Q: What does r2SCAN give for a Zn atom (bonded to 4 O; to 5 O without the defect; 2.42 Å from the defect) at an O vacancy holding two H (charge 0; as two H on metals; the missing O was bonded to 1 Ga and 3 Zn; nearest metals Ga at 1.7 Å, Zn at 2.2 Å, Zn at 2.4 Å, Zn at 2.5 Å and Zn at 3.3 Å) in amorphous oxide of Ga and Zn in the atomic ratio 1:2 (remark: such values missed their lab check; a learned potential made the glass; includes a lasting rearrangement of the glass)?
A: The QCC C_Q for Zn-67 is 23.1 MHz and the asymmetry η$_{Q}$ of the quadrupole coupling tensor is 0.88.

Task: estimate the r2SCAN with semicore states result for a Zn atom (bonded to 4 O at 1.94 to 2.07 Å) (the higher in coupling of 2 such) in amorphous oxide of Ga and Zn in the atomic ratio 1:5 (defect-free, quenched sample 4) (remark: such values missed their lab check; a learned potential made the glass).
Answer: QCC C_Q for Zn-67 24.7 MHz

Q: What does LAK on r2SCAN geometries give for a Zn atom (bonded to 4 O; 3.58 Å from the defect) at an O vacancy holding one H (charge -1; as H on metal; the missing O was bonded to 3 Ga; nearest metals Ga at 1.6 Å, Ga at 1.7 Å, Ga at 2.2 Å, Ga at 3.2 Å and Ga at 3.3 Å) in amorphous oxide of Ga and Zn in the atomic ratio 5:1 (remark: such values missed their lab check; a learned potential made the glass; metals trap two of the electrons)?
A: The QCC C_Q for Zn-67 is -26.2 MHz.

Task: estimate the LAK on r2SCAN geometries result for a Zn atom (bonded to 4 O; 3.74 Å from the defect) at an O vacancy (charge +2; the missing O was bonded to 2 Ga and 1 Zn; nearest metals Ga at 2.7 Å, Ga at 3.2 Å, Ga at 3.3 Å, Zn at 3.4 Å and Ga at 3.5 Å) in amorphous oxide of Ga and Zn in the atomic ratio 1:1 (remark: such values missed their lab check; a learned potential made the glass; includes a lasting rearrangement of the glass).
Answer: QCC C_Q for Zn-67 26.9 MHz